| Formula | Space group | System | Method | Remark | Result | measured |
|---|---|---|---|---|---|---|
| BaMgAl3 | I-4m2 | - | MN12-L | - | density of states within about 0.2 eV of the Fermi energy 0.353 states/eV per atom | - |
| ZrTi2MoN4 | R3m | -0.5% biaxial strain in the (0001) plane | PBEsol | doubtful: the average over energy may be far from the value at the Fermi level itself, and can even change the other way | density of states within about 0.2 eV of the Fermi energy 0.439 states/eV per atom | - |
| RhPtNiGa | F-43m | +0.75% biaxial strain in the (110) plane | PBEsol | - | density of states within about 0.2 eV of the Fermi energy 1.149 states/eV per atom; ⟨v$_F$⟩ 1.912 10⁵ m/s; DOS spin polarization near E$_F$ -63.94 %; largest local magnetic moment (spin contribution) 0.575 Bohr magnetons; spin-orbit-induced magnetic anisotropy energy (positive for an easy axis) 0.008 meV/atom; magnetocrystalline anisotropy energy density (positive for an easy axis) 0.091 MJ/m³ | - |
| Ti3Sn5 | Pmmm | on the lattice of Ti3In5 | r2SCAN | - | density of states within about 0.2 eV of the Fermi energy 0.776 states/eV per atom | - |
| tetragonal AlCu$_6$Zr | P4/mmm, #123 | using the ZrPt$_6$Al cell parameters | r2SCAN | - | density of states within about 0.2 eV of the Fermi energy 0.540 states/eV per atom | - |
| hexagonal ScTe (scandium monotelluride) | P6$_3$/mmc, #194 | -1% biaxial strain parallel to (0001) | LDA | - | density of states within about 0.2 eV of the Fermi energy 0.533 states/eV per atom; strain-induced change in total energy 1.202 meV/atom; mean biaxial stress (tension positive) -0.877 GPa | - |
| Hf2NbSe3Te3 | P3m1 | +2% biaxial strain in the (0001) plane | MS-PBEl | - | density of states within about 0.2 eV of the Fermi energy 0.445 states/eV per atom | - |
| UFe2Si2 | I4/mmm | - | r2SCAN | - | density of states within about 0.2 eV of the Fermi energy 0.698 states/eV per atom; DOS spin polarization near E$_F$ 35.07 %; largest local magnetic moment (spin contribution) 2.102 Bohr magnetons | - |
| hexagonal zirconium monoxide | - | +0.5% biaxial strain parallel to (0001) | PBEsol | - | density of states within about 0.2 eV of the Fermi energy 0.060 states/eV per atom; strain-induced change in total energy 0.641 meV/atom; mean biaxial stress (tension positive) 1.666 GPa | - |
| SrLaRu2Pb2 | P4mm | on the lattice of SrLaRu2Ge2 | r2SCAN+SOC | - | density of states within about 0.2 eV of the Fermi energy 0.853 states/eV per atom | - |
| tetragonal BaIrP$_2$Rh | I-4m2, #119 | - | r2SCAN | - | density of states within about 0.2 eV of the Fermi energy 0.507 states/eV per atom; G$_{VRH}$ 54.90 GPa; Hill Young's modulus E$_H$ 140.0 GPa; C$_{11}$ 222.9 GPa; C$_{12}$ 96.58 GPa; C$_{13}$ 54.29 GPa | - |
| trigonal Mo$_2$N (dimolybdenum nitride) | P-31m, #162 | - | PBEsol | - | density of states within about 0.2 eV of the Fermi energy 0.634 states/eV per atom; G$_{VRH}$ 138.0 GPa; Hill Young's modulus E$_H$ 362.3 GPa; C$_{11}$ 496.7 GPa; C$_{12}$ 178.3 GPa; C$_{13}$ 282.5 GPa | Mo2N (fcc, Fm-3m): Young's modulus = 401 GPa (film, nanoindentation) |
| tetragonal MnRh$_4$Ti$_5$ | P4/mmm, #123 | - | HSE06 | - | density of states within about 0.2 eV of the Fermi energy 0.370 states/eV per atom | - |
| tetragonal As$_2$PbSi | I-42d, #122 | - | optB88-vdW | - | density of states within about 0.2 eV of the Fermi energy 0.030 states/eV per atom | - |
| trigonal MnRu$_3$Sc$_2$ | P-3m1, #164 | - | mBEEF | - | density of states within about 0.2 eV of the Fermi energy 0.841 states/eV per atom; DOS spin polarization near E$_F$ 36.27 %; largest local magnetic moment (spin contribution) 3.583 Bohr magnetons | - |
| orthorhombic BNTi$_2$ | Cmcm, #63 | +3% axial strain along [010] at fixed cross-section | r2SCAN | - | density of states within about 0.2 eV of the Fermi energy 0.369 states/eV per atom; strain-induced change in total energy 10.20 meV/atom; stress along the uniaxial loading direction (positive for tension) 10.65 GPa | - |